Crystal & Case & Theory & Remark & Result \\
\hline
(111) face of platinum with one gallium atom incorporated substitutionally in its first atomic layer & - & r2SCAN+rVV10 on rescaled rev-vdW-DF2 geometries & the same calculation in rev-vdW-DF2 missed its lab check on pure metals & Ga-on-Pt defect formation energy E_f (chemical potentials: gas-phase GaH3 − 3/2 H2 for Ga, elemental solid for Pt) -3.47 eV; segregation energy relative to the equivalent site 4.6 Å below the surface (negative if this site is favored) -0.01 eV \\
Cl-doped Cu(110) (one substitutional dopant, site 2.5 Å below the surface) & - & r2SCAN+rVV10 on rescaled rev-vdW-DF2 geometries & the same calculation in rev-vdW-DF2 missed its lab check on pure metals & formation energy of substitutional Cl on the Cu site relative to HCl(g) − 1/2 H2(g) and Cu(s) 2.34 eV; segregation energy relative to the equivalent site 3.7 Å below the surface (negative if this site is favored) -0.09 eV \\
IrAl(110) slab with one Cl atom substituted at the Al site 4.4 Å below its Al/Ir-terminated surface & - & r2SCAN+rVV10 on rescaled rev-vdW-DF2 geometries & the same calculation in rev-vdW-DF2 missed its lab check on pure metals & formation energy of substitutional Cl on the Al site relative to HCl(g) − 1/2 H2(g) and Al(s) 7.90 eV \\
P in place of one Si atom 0.5 Å below the Si-terminated tetragonal MoSi2(112) surface & - & RPBE on rescaled rev-vdW-DF2 geometries & the same calculation in rev-vdW-DF2 missed its lab check on pure metals & P-on-Si defect formation energy E_f (chemical potentials: gas-phase PH3 − 3/2 H2 for P, elemental solid for Si) -0.27 eV; segregation energy relative to the equivalent site 4.4 Å below the surface (negative if this site is favored) -0.49 eV \\
Ti5Si3(0001) slab with one Cl atom substituted at the Ti site 3.8 Å below its Si/Ti-terminated surface & - & RPBE on rescaled rev-vdW-DF2 geometries & the same calculation in rev-vdW-DF2 missed its lab check on pure metals & formation energy of substitutional Cl on the Ti site relative to HCl(g) − 1/2 H2(g) and Ti(s) 5.00 eV \\
Ag_Ta in a-Ta40W35Si25 & unweighted average over sites & RPBE on r2SCAN geometries & not checked against measurements; a learned potential made the glass; only 2 sites gave a value & substitutional energy with respect to bulk silver and bulk tantalum 1.72 eV \\
Zn-doped Mo(100) (one substitutional dopant, site 1.4 Å below the surface) & - & BEEF-vdW on rescaled rev-vdW-DF2 geometries & the same calculation in rev-vdW-DF2 missed its lab check on pure metals & substitution energy E_sub (Zn on the Mo site, elemental solid reference states) 0.90 eV; segregation energy relative to the equivalent site 4.6 Å below the surface (negative if this site is favored) 0.02 eV \\
Cu in place of one Si atom in the top plane of the Si-terminated PtSi(011) surface & axes b < a < c & BEEF-vdW on rescaled rev-vdW-DF2 geometries & the same calculation in rev-vdW-DF2 missed its lab check on pure metals & substitution energy E_sub (Cu on the Si site, elemental solid reference states) 0.40 eV; segregation energy relative to the equivalent site 5.1 Å below the surface (negative if this site is favored) -0.04 eV \\
Sn in place of one Si atom 0.6 Å below the Ni-terminated δ-Ni2Si(100) surface & axes b < a < c, Sn relaxes off the site & RPBE on rescaled rev-vdW-DF2 geometries & the same calculation in rev-vdW-DF2 missed its lab check on pure metals; the clean slab may be magnetic & E_f(Sn_Si) with μ_Sn from solid α-Sn and μ_Si from solid Si 0.45 eV \\
Al_Si in C54-TiSi2(131) (Si/Ti termination, site depth 2.8 Å) & indices refer to a cell with a < b < c & r2SCAN+rVV10 on rescaled rev-vdW-DF2 geometries & the same calculation in rev-vdW-DF2 missed its lab check on pure metals & substitution energy E_sub (Al on the Si site, elemental solid reference states) 0.38 eV; segregation energy relative to the equivalent site 4.6 Å below the surface (negative if this site is favored) -0.01 eV \\
Al3Sc(111) slab with one Sb atom substituted at the Sc site 0.2 Å below its Al/Sc-terminated surface & off-site relaxation of Sb & r2SCAN+rVV10 on rescaled rev-vdW-DF2 geometries & the same calculation in rev-vdW-DF2 missed its lab check on pure metals & Sb-on-Sc defect formation energy E_f (chemical potentials: gas-phase SbH3 − 3/2 H2 for Sb, elemental solid for Sc) 0.25 eV; segregation energy relative to the equivalent site 4.9 Å below the surface (negative if this site is favored) -2.51 eV \\
W-doped Ir(100) (one substitutional dopant, site 3.8 Å below the surface) & - & rev-vdW-DF2 & this method missed its lab check on pure metals; the real surface reconstructs, unlike this one & substitution energy E_sub (W on the Ir site, elemental solid reference states) -0.95 eV \\
one tin atom incorporated on the iridium sublattice of IrSi at 3.5 Å below the silicon-terminated (011) face & lattice constants ordered b < a < c & BEEF-vdW on rescaled rev-vdW-DF2 geometries & the same calculation in rev-vdW-DF2 missed its lab check on pure metals; a whole plane shifted sideways, so it may depend on the slab's size; metastable, as a structure with a displaced host atom lies lower & E_f(Sn_Ir) with μ_Sn from solid α-Sn and μ_Ir from solid Ir 2.28 eV \\
Al in place of one Ti atom 0.2 Å below the TiN(100) surface & - & r2SCAN+rVV10 on rescaled rev-vdW-DF2 geometries & the same calculation in rev-vdW-DF2 missed its lab check on pure metals & substitution energy E_sub (Al on the Ti site, elemental solid reference states) 1.66 eV; segregation energy relative to the equivalent site 4.2 Å below the surface (negative if this site is favored) 0.03 eV \\
Ru_Si defect 2.6 Å beneath the Si-terminated MnP-type RhSi(011) surface & lattice constants ordered b < a < c & r2SCAN+rVV10 on rescaled rev-vdW-DF2 geometries & the same calculation in rev-vdW-DF2 missed its lab check on pure metals & substitution energy E_sub (Ru on the Si site, elemental solid reference states) 3.93 eV; segregation energy relative to the equivalent site 4.2 Å below the surface (negative if this site is favored) -0.23 eV \\
CoSi2(110) slab with one Al atom substituted at the Co site 3.8 Å below its Co/Si-terminated surface & - & RPBE on rescaled rev-vdW-DF2 geometries & the same calculation in rev-vdW-DF2 missed its lab check on pure metals & Al-for-Co substitutional energy E_subst (reference states: pure solid Al, pure ferromagnetic solid Co) 2.27 eV \\
(111) face of rhodium with one silicon atom incorporated substitutionally in its first atomic layer & - & rev-vdW-DF2 & this method missed its lab check on pure metals & substitution energy E_sub (Si on the Rh site, elemental solid reference states) -1.80 eV; segregation energy relative to the equivalent site 4.3 Å below the surface (negative if this site is favored) -0.67 eV \\
RhAl(110) slab with one Cl atom substituted at the Rh site 4.3 Å below its Al/Rh-terminated surface & - & BEEF-vdW on rescaled rev-vdW-DF2 geometries & the same calculation in rev-vdW-DF2 missed its lab check on pure metals & formation energy of substitutional Cl on the Rh site relative to HCl(g) − 1/2 H2(g) and Rh(s) 5.59 eV \\
γ-TiAl(110) slab with one Hf-for-Al substitution in the top atomic layer of its Al-terminated surface & indices in the basis of the four-atom cell's lattice vectors & rev-vdW-DF2 & this method missed its lab check on pure metals & substitution energy E_sub (Hf on the Al site, elemental solid reference states) 1.13 eV; segregation energy relative to the equivalent site 5.5 Å below the surface (negative if this site is favored) -0.24 eV \\
NiSi(010) slab with one Ti atom substituted at the Si site 5.0 Å below its Ni/Si-terminated surface & lattice constants ordered b < a < c & rev-vdW-DF2 & this method missed its lab check on pure metals & substitution energy E_sub (Ti on the Si site, elemental solid reference states) 0.74 eV \\
Zn in place of one Pd atom in the top plane of the Pd(111) surface & - & rev-vdW-DF2 & this method missed its lab check on pure metals & substitution energy E_sub (Zn on the Pd site, elemental solid reference states) -1.52 eV; segregation energy relative to the equivalent site 4.5 Å below the surface (negative if this site is favored) -0.04 eV \\
NiAl(110) slab with one Ta atom substituted at the Al site 4.2 Å below its Al/Ni-terminated surface & - & rev-vdW-DF2 & this method missed its lab check on pure metals & substitution energy E_sub (Ta on the Al site, elemental solid reference states) 1.34 eV \\
one bromine atom incorporated on the ruthenium sublattice of RuAl at 1.3 Å below the aluminum-terminated (100) face & - & RPBE on rescaled rev-vdW-DF2 geometries & the same calculation in rev-vdW-DF2 missed its lab check on pure metals; metastable, as the impurity lies over 1 eV lower away from the site & formation energy of substitutional Br on the Ru site relative to HBr(g) − 1/2 H2(g) and Ru(s) 4.73 eV; segregation energy relative to the equivalent site 4.3 Å below the surface (negative if this site is favored) 0.62 eV \\
Hf in place of one Al atom 1.1 Å below the Al-terminated Al3Ti(110) surface & - & BEEF-vdW on rescaled rev-vdW-DF2 geometries & the same calculation in rev-vdW-DF2 missed its lab check on pure metals & substitution energy E_sub (Hf on the Al site, elemental solid reference states) 0.54 eV; segregation energy relative to the equivalent site 4.0 Å below the surface (negative if this site is favored) 0.01 eV \\